Computed values

CCSD(T)//ωB97X-D3(BJ) gives the addition reaction MoO₂F₂ + H₂O → MoO(OH)₂F₂ in the gas phase (remark: not checked against measurements) a ΔH of reaction at 298 K of 0.5 kJ/mol.
PW6B95-D3(BJ)//ωB97X-D3(BJ) gives the gas-phase silylation WCl5 + SiH2Cl2 → W(SiHCl2)Cl4 + HCl (remark: not checked against measurements; strong spin-orbit coupling is left out) a ΔH of reaction at 298 K of 60.0 kJ/mol.
PBE0-D3(BJ)//ωB97X-D3(BJ) (ωB97X-V for some structures) predicts that the homogeneous gas reaction of Ru(C₆H₆) with N₂O yielding RuO(C₆H₆) and N₂ by transfer of an oxygen atom (remark: the same calculation in ωB97M-V missed its lab check on transition metals' reaction enthalpies) has a ΔH of reaction at 298 K of -289.8 kJ/mol.
PW6B95-D3(BJ)//ωB97X-D3(BJ) predicts that the gas-phase protolysis WH2Cp2 + HCl → WH2CpCl + CpH (remark: the same calculation in ωB97M-V missed its lab check on transition metals' reaction enthalpies) has a ΔH of reaction at 298 K of 124.8 kJ/mol.
CCSD(T)//PBE0-D3(BJ) predicts that the gas-phase reaction WO2F2 + SiH4 → WO2HF + SiH3F (remark: not checked against measurements) has an enthalpy change of the reaction at 298 K of -0.1 kJ/mol.
r²SCAN-D4//ωB97X-D3(BJ) predicts that Pt(CH₃)₂(CO)₂ + Zn(C₂H₅)₂ → Pt(C₂H₅)(CH₃)(CO)₂ + Zn(C₂H₅)(CH₃) (gas-phase ligand exchange) (remark: not checked against measurements) has a ΔH of reaction at 298 K of -11.4 kJ/mol.
ωB97M-V//ωB97X-D3(BJ) gives the gas-phase ligand exchange CuCl + Zn(C2H5)2 → Cu(C2H5) + Zn(C2H5)Cl (remark: not checked against measurements) a ΔH of reaction at 298 K of -15.1 kJ/mol, a ΔG_rxn (100 °C, 1 bar) of -18.0 kJ/mol, a ΔG_rxn (200 °C, 1 bar) of -19.2 kJ/mol, a ΔG_rxn (300 °C, 1 bar) of -20.5 kJ/mol and a ΔG_rxn (400 °C, 1 bar) of -21.7 kJ/mol.
ωB97M(2)//PBE0-D3(BJ) predicts that the gas-phase reaction BMe2(nPr) → BHMe2 + propene (remark: not checked against measurements) has an enthalpy change of the reaction at 298 K of 127.4 kJ/mol.